Calculated properties

BiScO3 [C2/c], Zr dopant on a Sc site, Wyckoff site 4e at 0, 0.25, 0.25, growth conditions giving the lowest defect formation energy; r2SCAN with HSE06 band edges; formation energy (EF = Eg/2) -0.14 eV
CuNb13O33 [C2/m], Nb self-interstitial, under the most favorable growth conditions for the defect; r2SCAN with HSE06 band edges (remark: further charges may be stable; By its imaginary polar vibration the perfect crystal would distort at 0 K, and these numbers are for the undistorted form); formation energy (EF = Eg/2) 1.26 eV
CuHg2GaS4 [I-4], Mn dopant on a Cu site, under the most favorable growth conditions for the defect; r2SCAN with HSE06 band edges (remark: further charges may be stable); formation energy (EF = Eg/2) -0.18 eV
Ruddlesden–Popper Sr3Ti2O7, Nb dopant on a Ti site, under the most favorable growth conditions for the defect; r2SCAN with HSE06 band edges (remark: further charges may be stable); formation energy (EF = Eg/2) -1.68 eV
ScInO3 [R-3], Sc self-interstitial, under the most favorable growth conditions for the defect; r2SCAN with HSE06 band edges (remark: further charges may be stable); formation energy (EF = Eg/2) 1.38 eV
HfO2 [Pca2_1], In dopant on a Hf site, under the most favorable growth conditions for the defect; r2SCAN with HSE06 band edges (remark: further charges may be stable); formation energy (EF = Eg/2) -0.23 eV
SrV2O6 [C2/m], W on V's site, in the growth that favours it most; r2SCAN with HSE06 band edges (remark: further charges may be stable; The perfect crystal gains by a distortion that a defect or a carrier set off in another calculation, so it is probably unstable at 0 K, and these numbers are for the undistorted form); formation energy (EF = Eg/2) -0.78 eV
Zn2AlO2N [Cmc2_1], S dopant on a N site, equilibrated with the crystal's decomposition phases; r2SCAN with HSE06 band edges (remark: further charges may be stable); formation energy (EF = Eg/2) 1.61 eV
Cu2GaAlSe4 [I-42m], Mn on Cu's site, in the growth that favours it most; r2SCAN with HSE06 band edges (remark: further charges may be stable); formation energy (EF = Eg/2) 0.47 eV
Hf3GeO8 [P-43m], Al dopant on a Hf site, under the most favorable growth conditions for the defect; r2SCAN with HSE06 band edges; formation energy (EF = Eg/2) 0.90 eV
CaMg2N2 [P-3m1], Ca on Mg's site, in the growth that favours it most; r2SCAN with HSE06 band edges; formation energy (EF = Eg/2) 0.79 eV
valentinite (Sb2O3), Sn dopant on a Sb site, under the most favorable growth conditions for the defect; r2SCAN with HSE06 band edges; formation energy (EF = Eg/2) 0.84 eV
BaW2TeO9 [P21], Nb on W's site, site 2a at 0.28 0.52 0.26, in the growth that favours it most; r2SCAN with HSE06 band edges; formation energy (EF = Eg/2) 0.89 eV
olivine-type Mg2GeSe4, Mn dopant on a Mg site, at (0, 0, 0) on Wyckoff site 4a, growth optimized to form this defect; r2SCAN with HSE06 band edges; formation energy (EF = Eg/2) 0.06 eV
C [Fd-3m], Si on C's site, in the growth that favours it most; r2SCAN with HSE06 band edges; formation energy (EF = Eg/2) 5.03 eV
FrSc(SeO4)2 [P-3], Mg dopant on a Sc site, equilibrated with the crystal's decomposition phases; r2SCAN with HSE06 band edges (remark: further charges may be stable); formation energy (EF = Eg/2) 0.07 eV
Rb2WO4 [C2/m], Nb dopant on a W site, under the most favorable growth conditions for the defect; r2SCAN with HSE06 band edges (remark: further charges may be stable); formation energy (EF = Eg/2) 0.74 eV
ZrMo2O8 [C2/m], Nb dopant on a Mo site, under the most favorable growth conditions for the defect; r2SCAN+rVV10 with HSE06 band edges; formation energy (EF = Eg/2) 1.56 eV
Rh2O3 [Pbcn], Mn on Rh's site, in the growth that favours it most; r2SCAN with HSE06 band edges (remark: further charges may be stable); formation energy (EF = Eg/2) 0.48 eV
cubic Hf3N4 [I-43d], vanadium dopant on a Hf site, equilibrated with the crystal's decomposition phases; r2SCAN with HSE06 band edges; formation energy (EF = Eg/2) 1.39 eV
Ba2HfO4 [I4/mmm], Nb on Hf's site, in the growth that favours it most; r2SCAN with HSE06 band edges; formation energy (EF = Eg/2) -1.32 eV
B2AsP [P-4m2], B self-interstitial, under the most favorable growth conditions for the defect; r2SCAN with HSE06 band edges (remark: further charges may be stable); formation energy (EF = Eg/2) 5.18 eV
MgTi2O2(PO4)2 [P2_1/c], Ti on the Mg site, under the most favorable growth conditions for the defect; r2SCAN with HSE06 band edges (remark: further charges may be stable); formation energy (EF = Eg/2) -1.60 eV
rutile GeO2 [P42/mnm], Sb on Ge's site, in the growth that favours it most; r2SCAN with HSE06 band edges (remark: further charges may be stable); formation energy (EF = Eg/2) -0.05 eV